DFT results

Calculations on ordered ZnS<sub>0.5</sub>Se<sub>0.25</sub>Te<sub>0.25</sub> (P4mm) with DFT-HSE06 yield an average DOS within approximately ±0.2 eV of the Fermi level of 0.088 states/eV per atom.